[Sc(H2O)7]³⁺ dissolved in water, capped octahedral, singlet; B3LYP-D4/C-PCM with 12 explicit outer waters; mean bond length from Sc to water: 2.197 Å; mean number of hydrogen bonds donated to the outer waters: 12.5; mean number of hydrogen bonds accepted from the outer waters: 2